Nb4Rh5Ir (P-1) by r2SCAN → states at the Fermi level per eV per atom of its element (Nb 4d) 0.84, states at the Fermi level per eV per atom of its element (Rh 4d) 0.49, states at the Fermi level per eV per atom of its element (Ir 5d) 0.37
MnNi6Rh (P4/mmm) by r2SCAN → states at the Fermi level per eV per atom of its element (Mn 3d) 0.22, states at the Fermi level per eV per atom of its element (Ni 3d) 0.89, states at the Fermi level per eV per atom of its element (Rh 4d) 1.39
BaAuZn2Ga (Imm2) by r2SCAN → states at the Fermi level per eV per atom of its element (Ba 5d) 0.71, states at the Fermi level per eV per atom of its element (Au 5d) 0.086, states at the Fermi level per eV per atom of its element (Zn 3d) 0.009, states at the Fermi level per eV per atom of its element (Ga 4s) 0.049, states at the Fermi level per eV per atom of its element (Ga 4p) 0.68
Sc3BiPO (P21/m) by r2SCAN → states at the Fermi level per eV per atom of its element (Sc 3d) 0.76, states at the Fermi level per eV per atom of its element (Bi 6s) 0.005, states at the Fermi level per eV per atom of its element (Bi 6p) 0.18, states at the Fermi level per eV per atom of its element (P 3p) 0.049, states at the Fermi level per eV per atom of its element (O 2p) 0.043
CaAu10Al2 (Fmmm) by r2SCAN → states at the Fermi level per eV per atom of its element (Ca 3d) 0.20, states at the Fermi level per eV per atom of its element (Au 5d) 0.073, states at the Fermi level per eV per atom of its element (Al 3p) 0.29
CaBiAuSe3 (P21/m) by r²SCAN+rVV10 → states at the Fermi level per eV per atom of its element (Ca 3d) 0.014, states at the Fermi level per eV per atom of its element (Bi 6s) 0.001, states at the Fermi level per eV per atom of its element (Bi 6p) 0.007, states at the Fermi level per eV per atom of its element (Au 5d) 0.085, states at the Fermi level per eV per atom of its element (Se 4p) 0.066
MgRu6Si5 (Immm) by r2SCAN → states at the Fermi level per eV per atom of its element (Ru 4d) 0.28, states at the Fermi level per eV per atom of its element (Si 3p) 0.085
hexagonal YPdAl by r2SCAN → states at the Fermi level per eV per atom of its element (Y 4d) 0.84, states at the Fermi level per eV per atom of its element (Pd 4d) 0.20, states at the Fermi level per eV per atom of its element (Al 3p) 0.68
CuSb2 (Pnnm) by r2SCAN → states at the Fermi level per eV per atom of its element (Cu 3d) 0.13, states at the Fermi level per eV per atom of its element (Sb 5s) 0.056, states at the Fermi level per eV per atom of its element (Sb 5p) 0.47
Sc5Mg2Pd2In (P4/mbm) by r2SCAN → states at the Fermi level per eV per atom of its element (Sc 3d) 1.03, states at the Fermi level per eV per atom of its element (Pd 4d) 0.055, states at the Fermi level per eV per atom of its element (In 5s) 0.009, states at the Fermi level per eV per atom of its element (In 5p) 0.35
La3Cu2Zn (Cmmm) by r2SCAN → states at the Fermi level per eV per atom of its element (La 5d) 1.07, states at the Fermi level per eV per atom of its element (La 4f) 0.11, states at the Fermi level per eV per atom of its element (Cu 3d) 0.13, states at the Fermi level per eV per atom of its element (Zn 3d) 0.020
CaRh2Cu4 (I4/mmm) by r2SCAN → states at the Fermi level per eV per atom of its element (Ca 3d) 0.30, states at the Fermi level per eV per atom of its element (Rh 4d) 0.91, states at the Fermi level per eV per atom of its element (Cu 3d) 0.15